lutetium selenide LuSe (space group P63/mmc)
functional: PBEsol
formation energy from the elements: -1.59 eV/atom

FeZnSn8 (space group C222)
functional: PBE
formation energy from the elements: 0.06 eV/atom

TaNbO5 (space group Pmn21)
functional: LAK
remark: doubtful: it includes the strain energy of another functional's geometry
formation energy from the elements: -3.02 eV/atom

Mo2CoPdSi2 (space group R-3m)
functional: PBE
remark: doubtful: it includes the strain energy of another functional's geometry
formation energy from the elements: 0.33 eV/atom

lanthanum scandium lutetium oxide La2ScLuO6 (space group Pm)
functional: vdW-DF-C09
remark: doubtful: it includes the strain energy of another functional's geometry
formation energy from the elements: -3.67 eV/atom

bismuth aluminum nitride Bi3AlN4 (space group P-43m)
functional: PBEsol
remark: doubtful: it includes the strain energy of another functional's geometry
formation energy from the elements: 0.43 eV/atom

Pb2SSe (space group Pmm2)
functional: PBEsol
remark: doubtful: it includes the strain energy of another functional's geometry
formation energy from the elements: -0.52 eV/atom

InGaAlN3 (space group Imm2)
functional: PBEsol+D3(BJ)
remark: doubtful: it includes the strain energy of another functional's geometry
formation energy from the elements: -0.67 eV/atom

WSSe (space group P-6m2)
functional: rVV10
remark: doubtful: it includes the strain energy of another functional's geometry
formation energy from the elements: -0.64 eV/atom

indium tantalum selenide InTaSe4 (space group Cmmm)
functional: MACE-MPA-0 (machine-learned potential)
formation energy from the elements: -0.46 eV/atom

wurtzite BAs (space group P63mc)
functional: PBE
formation energy from the elements: -0.01 eV/atom

CuS2 (space group Pnnm)
functional: PBE+D3(BJ)
formation energy from the elements: -0.24 eV/atom

Sr2SeSO2 (space group Cc)
functional: LDA
remark: doubtful: it includes the strain energy of another functional's geometry
formation energy from the elements: -1.93 eV/atom

Hf-V-Al compound Hf3V2Al3 (space group P63/mcm)
functional: PBEsol
formation energy from the elements: -0.28 eV/atom

lithium titanium phosphide Li5TiP3 (space group C2/c)
functional: PBE
formation energy from the elements: -0.78 eV/atom

PbSiSb2 (space group R3m)
functional: rev-vdW-DF2
formation energy from the elements: 0.27 eV/atom